tetragonal TaW6Cu (P4/mmm) was studied in r2SCAN, where its ΔEf equals 0.20 eV atom⁻¹.